DFT results

crystal & case & theory & remark & result \\
\hline
O in place of one Ti atom in the top plane of the Si/Ti-terminated C54-TiSi2(131) surface & indexed with a < b < c, O off-site after relaxation & r2SCAN+rVV10 on rescaled rev-vdW-DF2 geometries & the same calculation in rev-vdW-DF2 missed its lab check on pure metals; metastable, as the impurity lies lower away from the site & O_Ti defect formation energy with chemical potentials from gas-phase H$_2$O minus H$_2$ for O and the elemental solid for Ti 0.60 eV; segregation energy relative to the equivalent site 4.6 Å below the surface (negative if this site is favored) -2.93 eV \\
Pt substituting for one Cu atom at a depth of 5.4 Å in Cu(100) & - & rev-vdW-DF2 & this method missed its lab check on pure metals & E$_f$(Pt_Cu) with respect to solid Pt and Cu -0.56 eV \\